Simulation summary

When monoclinic Ag$_{2}$InGaGeO$_{6}$ (#5) is calculated with MACE-MPA-0 (machine-learned potential), the E$_{form}$ is -1.37 eV/atom.